First-principles data

| Compound | Space group | Theory | Result |
|---|---|---|---|
| In5Rh3SiTe (110) | Fmm2 | GGA-PBEsol | vacuum work function 4.27 eV |
| NiCoNd2Si2 | P-4m2 | r²SCAN+rVV10 | atomic volume 18.9 Å3/atom |
| Pt4LiCs7Br8Cl16 | Cmm2 | HSEsol | total (electronic + ionic) dielectric constant 5.6 |
| InTa8Te | Cmcm | r²SCAN+rVV10 | incompressibility 138 GPa |
| Ni3Ba3Li4K8As6S6 | Pmma | r²SCAN | theoretical E_gap 0.27 eV |
| IrBa3O6 | C2/m | r²SCAN | atomic volume 16.8 Å3/atom |
| potassium dimolybdate | P-1 | GGA-PBEsol | calculated density 3.64 g/cc; decomposition energy (negative if stable) -15 meV per atom |
| CsLaTa2O7 | Pmc21 | HSE06 | magnetic moment per atom 0.00 μ_B/atom |